First-principles data

formula; space group; theory; compression modulus [GPa]
monoclinic Os-Ru-Al compound OsRuAl4; C2/m; PBEsol; 191